Calculated properties

formula	space group	functional	result
Cu2NiO4	Fd-3m	r2SCAN meta-GGA	average volume per atom 9.9 Å³/atom
HfAuAl	F4̄3m, #216	r2SCAN meta-GGA	crystal density 10.95 g/cm³; energy above the lowest-energy combination of other phases 20 meV/atom; crystal binding energy relative to isolated atoms 5.06 eV per atom